We ran DFT-HSE06 on monoclinic Al(HF₂)F₂ (space group P2₁/c) and found that its computed direct gap Eg^dir is 10.42 eV.

We ran DFT-HSE06 on hexagonal Ga₂SeS (space group P6₃mc) and found that its computed direct gap Eg^dir is 2.36 eV.

We ran DFT-HSE06 on orthorhombic SrCaSi (space group Pnma) and found that its computed direct gap Eg^dir is 0.86 eV.

We ran r2SCAN+U on rhombohedral Fe₂Cr₂O₉ (space group R3̄) and found that its computed direct gap Eg^dir is 2.27 eV.

We ran DFT-HSE06 on NiSi3P4 (space group P-43m) and found that its computed direct gap Eg^dir is 1.25 eV.

When triclinic Cu₄V₂O₉ (space group P1) is calculated with DFT-r2SCAN, the computed direct gap Eg^dir is 1.19 eV.

When tetragonal AgBiOI₂ (space group P4/nmm) is calculated with DFT-HSE06, the computed direct gap Eg^dir is 1.86 eV.

When monoclinic CrSeO₄ (space group Pm) is calculated with DFT-HSE06, the computed direct gap Eg^dir is 2.66 eV.

We ran HSEsol on BaMg2BeSe4 (space group Ama2) and found that its computed direct gap Eg^dir is 3.15 eV, its ρ_calc is 4.12 g/cm³ and its energy relative to competing phases is 109 meV per atom.

We ran DFT-HSE06 on triclinic In₂O(PO₄) (space group P1̄) and found that its computed direct gap Eg^dir is 3.60 eV.

We ran DFT-r2SCAN on orthorhombic KAlICl₃ (space group Pnma) and found that its computed direct gap Eg^dir is 4.88 eV.

We ran r2SCANh on trigonal AlSiCN (space group P3m1) and found that its computed direct gap Eg^dir is 1.52 eV and its ρ_calc is 3.19 g/cm³.

When orthorhombic BaReO₃Cl₃ (space group Pmn2₁) is calculated with r2SCAN+rVV10, the computed direct gap Eg^dir is 2.79 eV.

We ran DFT-HSE06 on trigonal SrLu₂O₂F₄ (space group P3̄m1) and found that its computed direct gap Eg^dir is 6.87 eV, its ρ_calc is 7.39 g/cm³ and its energy relative to competing phases is 57 meV per atom.

When cubic K₃TaS₄ (space group I4̄3m) is calculated with HSEsol, the computed direct gap Eg^dir is 3.43 eV, the ρ_calc is 3.11 g/cm³ and the energy relative to competing phases is 35 meV per atom.

When tetragonal TlInSe2 (space group I4/mcm) is calculated with HSEsol, the computed direct gap Eg^dir is 0.95 eV, the ρ_calc is 7.25 g/cm³ and the energy relative to competing phases is -47 meV per atom. Experiment gives it a smallest direct gap of 1.36 eV (TlSe type, single crystal, forbidden direct transition, extrapolated to zero pressure, optical absorption) and a density of 7.18 g/cm³ (tetragonal, single crystal, 293 K).

When Li5Mn4O10 (space group P1) is calculated with r2SCAN+U, the computed direct gap Eg^dir is 1.67 eV.

We ran DFT-PBE on orthorhombic MgF₂ (space group Pnma) and found that its computed direct gap Eg^dir is 6.73 eV. When MgF2 (P42/mnm) is measured, the optical gap is 11.8 eV (single crystal, approximate one-photon absorption edge).

When CsSiBO4 (space group Pnma) is calculated with r2SCAN0, the computed direct gap Eg^dir is 8.08 eV and the ρ_calc is 4.20 g/cm³.

When pyrochlore Mn₂Sc₂O₇ is calculated with r2SCAN+U, the computed direct gap Eg^dir is 1.99 eV.

We ran HSEsol on NbS4 (space group P-1) (no spin) and found that its computed direct gap Eg^dir is 1.61 eV and its ρ_calc is 2.94 g/cm³. When NbS4 (amorphous) is measured, the density is 3.38 g/cm³ (mechanochemically prepared powder, gas pycnometry).

When monoclinic CsNaSn₂ (space group C2/c) is calculated with DFT-HSE06, the computed direct gap Eg^dir is 1.16 eV and the computed band gap in the presence of spin-orbit coupling is 1.08 eV.

We ran DFT-HSE06 on Ca3PdBr4 (space group P-3m1) and found that its computed direct gap Eg^dir is 1.14 eV.

We ran DFT-r2SCAN on rhombohedral ZnMnO₃ (space group R3c) and found that its computed direct gap Eg^dir is 1.37 eV.